DFT results

## otherwise clean GaN(10-10) surface, reaction CH3* + H* → CH4(g) (recombinative desorption) at two bonded surface atoms (Ga-CH3 and N-H), 1.32 nm² surface cell
transition-state theory on RPBE//r2SCAN+rVV10 results
remark: r2SCAN+rVV10 missed its lab check on barriers
log10 of the rate coefficient for crossing the barrier, in s⁻¹, at 700 °C: 1.2
log10 of the rate coefficient for crossing the barrier, in s⁻¹, at 900 °C: 3.2
log10 of the rate coefficient for crossing the barrier, in s⁻¹, at 1100 °C: 4.6

## CH₂N/Ir(111)
optB88-vdW//rev-vdW-DF2 results
remark: the same calculation in rev-vdW-DF2 missed its lab check
formation energy E_f with respect to gaseous CH₄, NH₃ and H₂: 1.05 eV

## rutile phase of TiO₂, commensurately strained (111) film on IrO₂, single Cm domain at 0 K, indexed on the ideal rutile cell with a ≤ b, fixed-strain boundary conditions
GGA-PBEsol results
remark: the same calculation in r2SCAN+rVV10 missed its lab check; a very soft mode makes the permittivity uncertain normal to the film; functionals disagree on whether it's polar; the cell is polar, so this may be a frozen ferroelectric's response; its symmetry isn't settled; undoped rutile TiO2 comes out much too soft
lowest principal static dielectric constant: 83.6
middle principal value of the diagonalised static permittivity tensor: 160
max. principal static k-value: 1430

## gas-phase reaction Pt(EtCp)Me3 → Pt(EtCp)Me2 + Me
r2SCAN-D4//PBE0-D3(BJ) results
remark: not checked against measurements
enthalpy of bond dissociation at 298 K: 200.6 kJ/mol

## the gas-phase dissociation SO2Cl⁺ → SOCl + O⁺
ωB97M-V//ωB97X-D3(BJ) results
remark: not checked against measurements
D(0 K): 7.45 eV

## gas-phase DEA channel RuF(OH) + e⁻ → RuF⁻ + OH
r2SCAN-D4//ωB97X-D3(BJ) results
remark: not checked against measurements
thermodynamic threshold (T = 0 K): 2.82 eV

## a-InGaZnO (In:Ga:Zn = 3:1:2), O atom (bonded to 1 Ga and 3 Zn; 2.55 Å from the defect) at an O vacancy (charge 0; the missing O was bonded to 1 In, 1 Ga and 2 Zn; nearest metals Ga at 1.8 Å, Zn at 1.9 Å, Zn at 2.4 Å, In at 2.5 Å and In at 3.4 Å)
r²SCAN results
remark: such values missed their lab check; a learned potential made the glass
C_Q(¹⁷O): 4.49 MHz
electric field gradient asymmetry parameter: 0.32

## the gas-phase dissociation BO(OH) → B(OH) + O
CCSD(T)//ωB97X-D3(BJ) results
remark: not checked against measurements
0 K bond dissociation energy: 7.57 eV

## amorphous HfO₂ with 6.7 OH/nm², reaction O-H* + Ru(EtCp)(NC4H4) → O-Ru(EtCp)* + pyrrole (Ru(EtCp)(NC4H4) = (ethylcyclopentadienyl)(pyrrolyl)ruthenium), 1.19 nm² supercell
ωB97M-V//r2SCAN+rVV10 results
remark: not checked against measurements; one patch of a glass that a learned potential made
reaction energy with the products still adsorbed, referenced to the separated reactants: -0.08 eV
reaction energy to the fully separated products, referenced to the separated reactants: 0.50 eV
energy of the separated products relative to the separated reactants, with surface annealing: 0.31 eV
energy required to desorb the gaseous product: 0.58 eV

## gaseous AlH(iPr)⁻, singlet, anion of: hydrido(isopropyl)aluminium
ωB97X-D3(BJ) results
ZPE correction: 2.633 eV

## interstitial F in amorphous In-Ga-Zn oxide (In:Ga:Zn = 1:2:1), at a site where it rests at charge -1 as a fluoride ion, with F bonded to Ga at 1.94 Å, Ga at 2.03 Å, Fermi level at the conduction band minimum, against ½F2
r²SCAN results
remark: a learned potential made the glass; not checked against measurements; one site in one model
formation energy in charge state -1: -3.66 eV

## pristine Cu(111), Cl atom (in Cl5Si2; bonded to Si, and to Cu of the surface) of reacted Si2Cl6 (split into Cl5Si2 (on Cu) and Cl (on Cu)), at a coverage of 1.14/nm²
r2SCAN+rVV10 results
remark: other products may be lower
chlorine–silicon bond length: 2.08 Å
chlorine–copper bond distance to the surface: 2.66 Å
height above the topmost non-hydrogen atom of the adsorbate-free surface: 2.7 Å

## O on C's site in a stack of monoclinic HfO2(001) between TaC(001) electrodes, 1.1 Å from the electrode's outer plane at interface 1, at a site bonded to 1 Hf + 5 Ta, 7.5×10¹³ per cm²
HSE results
remark: one site in one model; the defect moves or rebonds away from this site; includes another atom's leaving its site
Bader effective charge of the O atom (negative = electrons gained): -1.38 e

## reaction Rh(EtCp)(cod)(g) + 39/2 HCHO(g) → Rh(s) + 39/2 CO(g) + 15 CH4(g), cod: 1,5-cyclooctadiene
ωB97M(2) with measured sublimation enthalpies results
remark: the same calculation in ωB97M-V missed its lab check
enthalpy of reaction at 298 K: -13.48 eV

## amorphous Ga-Zn oxide (Ga:Zn = 1:1), O atom (bonded to 3 Ga; 4.00 Å from the defect) at interstitial H (charge -1; as a hydroxyl; nearest metals Zn at 2.5 Å, Ga at 2.6 Å, Zn at 2.6 Å, Zn at 2.6 Å and Zn at 2.6 Å)
HSE06 on r2SCAN geometries results
remark: such values missed their lab check; a learned potential made the glass; it may ionize in a larger cell; metals trap two of the electrons, and in HSE06 such forms are almost never as stable as charge +1; includes a lasting rearrangement of the glass
C_Q(¹⁷O): 6.05 MHz

## ZrO2 (space group Pca21), Ag on Zr's site
r2SCAN with HSE06 band edges results
remark: less sure for a partly filled d or f shell; the host's gap may be too narrow
transition level ε(-2/-3) measured from the VBM: 2.91 eV
transition level ε(-2/-3) measured down from the CBM: 2.59 eV

## gaseous Se(SH), name: (sulfanyl)selenium
ωB97X-D3(BJ) results
r(Se-S): 2.113 Å

## diamond cubic Si (space group Fd-3m), interstitial Tc, charge 0, spin 1/2, about D2d symmetry, nucleus: Si with 4 Si at 2.35 to 2.36 Å, 4.52 Å from the atom with the most spin, mean of 8 alike
HSE results
remark: sensitive to the k-mesh
Voronoi spin population of the atom: 0.007 electrons
PAW-sphere s spin population of the atom: 0.002 electrons
N_p↑ − N_p↓ in the atom's PAW sphere: 0.002 electrons

## free-standing InSe monolayer with B at the In site
rev-vdW-DF2 results
remark: not checked against measurements
formation energy when neutral (from α-B and solid In): 1.70 eV

## a-SiO₂ with CH₃ bonded to surface Si at 4.1 groups/nm², C atom (in C2H4O; bonded to 3 H and C) of reacted MeCHO (turned into C3H7O (with CH3 from the slab, on Si)), at a coverage of 0.69/nm²
r2SCAN ΔSCF on r2SCAN+rVV10 geometries results
remark: its lab check passed, but had no case like this; one small patch, and a learned potential made the glass; other products may be lower
C 1s XPS binding energy referred to the vacuum level of the surface before adsorption and calibrated to a single measured peak: 289.60 eV

## AlF2I adsorbed on Al-terminated Al3Ta(110)
RPBE//rev-vdW-DF2 results
remark: the same calculation in rev-vdW-DF2 missed its lab check on binding energies
Gibbs free energy change on adsorption (harmonic) at 200 °C and 10 Pa: -0.38 eV
Gibbs free energy change on adsorption (harmonic) at 300 °C and 10 Pa: -0.11 eV
Gibbs free energy change on adsorption (harmonic) at 400 °C and 10 Pa: 0.16 eV

## the Σ31 (7-32)[11-2] symmetric tilt grain boundary in CsCl-type NiAl
GGA-PBEsol results
remark: not checked against measurements; a lower structure may exist; the cut leaves faces that lie above the crystal's plain ones
work of separation (W_sep): 3.73 J/m2

## SiO₂/GaN system (polar GaN orientations), model's 12 Ga atoms bonded to three N and one O in the GaN in a stack
PBEsol on HSE06 geometries results
remark: atoms' shifts narrowly missed their lab check; one small model of the interface
mean Ga 2p chemical shift (initial state) from the average binding energy in the bulk-like GaN region: -0.03 eV
minimum Ga 2p binding-energy shift in the initial-state approximation, referenced to the mean line inside the GaN: -0.49 eV
maximum initial-state Ga 2p binding energy with the mean line inside the GaN taken as zero: 0.50 eV

## bare Ru(0001) surface, reaction C6H13S* → C6H13* + S* at a full inhibitor layer of hexanethiol (bound by HexSH → C6H13S* + ½ H2; 5.7 per nm²), 1.57 nm² supercell
rev-vdW-DF2//r2SCAN+rVV10 results
remark: r2SCAN+rVV10 missed its lab check on layers' densities and losses; the products may lie far above their lowest places
reaction energy to the adsorbed products: 0.36 eV